Computed values

DFT (LDA) run on ordered NbMnNiAl0.25Ga0.75 (P-43m) finished: volume = 12.6 Å³ per atom
MACE-MPA-0 (machine-learned potential) run on ordered RhCoHgAl0.25Ga0.75 (P-43m) finished: volume = 15.1 Å³ per atom